r2SCAN+rVV10 predicts that Bi3In2Hf9Cs [P-3m1] has a density of 11.14 g/cm3, an E_compound − E_competing phases of 5 meV/atom, a cohesive energy per atom of 5.19 eV/atom and a DOS at EF of 0.65 per eV per atom.

r2SCAN predicts that TiHfCa2O6 [R3] has a density of 5.23 g/cm3 and a cohesive energy per atom of 6.73 eV/atom.

r2SCAN+U gives WAl2O6 [Pbcn] a density of 6.49 g/cm3.

r2SCAN gives Tl2Hf4C3 [C2/m] a density of 13.07 g/cm3, an E_compound − E_competing phases of 82 meV/atom, a cohesive energy per atom of 6.57 eV/atom and a DOS at EF of 0.49 per eV per atom.

r2SCAN gives Sn3PbIr2Ge2 [P21] a density of 10.51 g/cm3, an E_compound − E_competing phases of 109 meV/atom, a cohesive energy per atom of 4.43 eV/atom and a DOS at EF of 0.36 per eV per atom.

r2SCAN predicts that BiSbO3 [Pna21] has a density of 7.09 g/cm3, an E_compound − E_competing phases of 16 meV/atom and a cohesive energy per atom of 4.03 eV/atom.

r2SCAN+U predicts that MgNiScTaO6 [R3] has a density of 6.16 g/cm3 and an E_compound − E_competing phases of 28 meV/atom.

r2SCAN+rVV10 predicts that Ta3AsS6 [P6322] has a density of 7.22 g/cm3, an E_compound − E_competing phases of 85 meV/atom, a cohesive energy per atom of 5.66 eV/atom and a DOS at EF of 0.06 per eV per atom.

r2SCAN gives CuTi7C6N2 [Fm-3m] a density of 5.22 g/cm3, a cohesive energy per atom of 6.60 eV/atom and a DOS at EF of 0.236 per eV per atom.

r2SCAN predicts that AuPtMg2 [P4/mmm] has a density of 11.13 g/cm3, an E_compound − E_competing phases of 20 meV/atom, a cohesive energy per atom of 3.87 eV/atom and a DOS at EF of 0.26 per eV per atom.

r2SCAN+rVV10 gives Cs4AsSe4 [P-1] a density of 4.36 g/cm3, an E_compound − E_competing phases of 24 meV/atom and a cohesive energy per atom of 2.99 eV/atom.

r2SCAN predicts that KB5C [P31] has a density of 2.50 g/cm3 and a cohesive energy per atom of 5.81 eV/atom.

r2SCAN gives Ir2Rh2Si3As [Pc] a density of 10.76 g/cm3, an E_compound − E_competing phases of 37 meV/atom, a cohesive energy per atom of 5.97 eV/atom and a DOS at EF of 0.20 per eV per atom.

r2SCAN gives PbHfO3 (lead hafnate) [R3c] a density of 10.11 g/cm3, an E_compound − E_competing phases of 18 meV/atom and a cohesive energy per atom of 6.30 eV/atom.

r2SCAN predicts that CuZr32C31 [Pm-3m] (spin-paired calculation) has a density of 6.58 g/cm3, a cohesive energy per atom of 7.54 eV/atom and a DOS at EF of 0.191 per eV per atom.

r2SCAN gives 5H polytype of barium iridate a density of 9.07 g/cm3, an E_compound − E_competing phases of 33 meV/atom, a cohesive energy per atom of 5.33 eV/atom and a DOS at EF of 0.37 per eV per atom. Experimentally, it has a density of 9.08 g/cm³ (5H, crystallographic density).